Simulation summary

Q: What does one-shot HSE06 on r²SCAN+rVV10 orbitals and geometries give for a free-standing (-111) film of 6 cation layers cut from monoclinic (P21/c) HfO2 (bare, doped with 2 La for Hf and 1 O vacancy per 44 Å² cell, dopants in the middle layers) (remark: not checked against measurements)?
A: The solution energy E_sol of La from hexagonal La2O3, with release of monoclinic HfO2 is 1.082 eV per La.

Task: estimate the PBEsol on r²SCAN+rVV10 geometries result for an M-phase (P21/c) Hf0.5Zr0.5O2 (-111) film with 6 layers of metal ions and vacuum on both sides (Hf and Zr in alternate planes, bare, doped with 2 La for Hf and 1 O vacancy per 44 Å² cell, dopants in the outermost cation layer) (remark: not checked against measurements).
Answer: solution energy E_sol of La from hexagonal La2O3, with release of monoclinic HfO2 -0.534 eV per La and change in vacuum-level discontinuity on dopant incorporation (surface near the dopants minus remote surface) -1.53 eV

Q: What does one-shot HSE06 on r²SCAN+rVV10 orbitals and geometries give for a free-standing (101) film of 6 cation layers cut from tetragonal (P42/nmc) ZrO2 (indexed on a 3.6 × 3.6 × 5.2 Å cell, bare, doped with 1 La for Zr and 1 interstitial H per 45 Å² cell, dopants in the middle layers) (remark: not checked against measurements)?
A: The doping reaction energy (reactants: H2O and hexagonal La2O3, by-product: monoclinic ZrO2) is 0.276 eV per La.